First-principles data

HSE06 gives a (010) slab of triclinic CsSnSe3 (P-1) (Cs-terminated, with Se beneath, from the bulk band edges) an ionization potential of 5.03 eV. HSE06 predicts that a (001) slab of orthorhombic SrYAgSe3 (Cmcm) (terminated by half a plane of SrAgSe, with Se beneath, from the bulk band edges) has an ionization potential of 5.24 eV.